Task: estimate the r2SCAN with HSE06 band edges result for La on Ca's site in Ca2SnO4 (Imma) (site 4e at 0 0.25 0.61).
Answer: (0/+) thermodynamic transition level above the valence band edge 3.68 eV and (0/+) thermodynamic transition level below the conduction band edge 0.06 eV

Task: estimate the r2SCAN+U result for the (0001) rhombohedral Sr$_{2}$La$_{2}$CoW$_{2}$O$_{12}$ surface (R$\bar{3}$m) (outermost layer Sr, subsurface 3 O).
Answer: direction-averaged surface stress (tensile positive) -2.6 N/m